crystal & case & method & result \\
\hline
α-cristobalite SiO2(101) with 4.9 single silanols per nm² & etch step (*CH2)SiF2(CH3) + HF(g) → *CH3 + SiF3(CH3)(g) (HF breaking the last Si-C back bond), 1.63 nm² cell & r2SCAN+rVV10 & ZPE correction to the activation energy from the adsorbed state -0.10 eV; ΔZPE (separated reactants → TS) -0.02 eV; zero-point energy correction to the adsorption energy prior to reaction 0.08 eV; ΔE_ZPE (separated reactants → separated products) 0.08 eV \\
hydrogen-passivated silicon (001) surface with 2×1 periodicity & reaction GeH2(g) + H* → GeH3* (insertion in a surface bond) at a surface Si atom, cell cross-section 2.36 nm² parallel to the surface & r2SCAN+rVV10 & zero-point energy correction to the activation energy from the adsorbed state -0.04 eV; ZPE(TS) − ZPE(separated reactants) 0.04 eV; ZPE correction to the adsorption energy of the unreacted adsorbed state 0.09 eV; zero-point vibrational energy (ZPVE) correction to the reaction energy of the product relative to the separated reactants 0.13 eV \\